First-principles data

DFT (LDA) run on Zn₂Hg₄TeSSe₄ (Cm), superlattice with 1/1 periodicity (remark: doubtful: it includes the strain energy of another functional's geometry) finished: enthalpy of formation = -0.33 eV/atom
DFT-HSE06 run on AgLaPt2Al2 (P-3m1) finished: density of states within about 0.4 eV of the Fermi energy = 0.408 states/eV per atom
DFT-PBEsol run on LaCoGeP (P4/nmm) finished: V/N = 19.0 Å³ per atom
DFT-PBEsol run on Hf₂Sc₄CuAu (Pmmm), superlattice with 2/2 periodicity finished: enthalpy of formation = -0.24 eV/atom
r2SCAN+rVV10 run on Mn₂FeIr₂CoAlGa (P-4m2), superlattice with 2/2 periodicity finished: net spin moment = 1.39 μB/atom
DFT-r2SCAN run on B11 TiAg (P4/nmm) finished: calculated band gap = 0.00 eV
DFT-r2SCAN run on ScAlTe₃ (Imm2), superlattice with 1/1 periodicity finished: V/N = 39.4 Å³ per atom
MS0 run on MnAg₄ZnAl₂ (P4/mmm) finished: density of states within about 0.4 eV of the Fermi energy = 0.314 states/eV per atom, degree of spin polarisation around E_F = -22.64 %, largest local magnetic moment (spin contribution) = 3.992 μB
SevenNet-l3i5 (machine-learned potential) run on CsCu2Cl2I (P21/m) (remark: doubtful: it relaxed to a cell whose proportions differ from the given one's by over 8%) finished: enthalpy of formation = -0.94 eV/atom
PET-OMat-S (machine-learned potential) run on HfZrZnN (C2/m), superlattice with 2/2 periodicity finished: enthalpy of formation = -1.08 eV/atom
HLE17 run on ZrSeHI, 2D sheet, two monolayers in the same orientation, selenium above zirconium (remark: doubtful) finished: ionization potential = 4.50 eV
TM run on MgCo₂Zn₃Si₂ (P3m1) finished: density of states within about 0.4 eV of the Fermi energy = 0.311 states/eV per atom
DFT-r2SCAN run on TaFe4Zn (F-43m) finished: density of states within about 0.4 eV of the Fermi energy = 0.637 states/eV per atom, degree of spin polarisation around E_F = -9.50 %, largest local magnetic moment (spin contribution) = 2.221 μB
DFT (LDA) run on K₂ScInO₄ (P-6m2), superlattice with 2/2 periodicity finished: calculated band gap = 2.43 eV
SOGGA run on Ga₃AsSb₂ (F222) finished: density of states within about 0.4 eV of the Fermi energy = 0.396 states/eV per atom
DFT-r2SCAN run on Zr₃CuAuIn (P4/mmm), superlattice with 1/1 periodicity finished: V/N = 19.6 Å³ per atom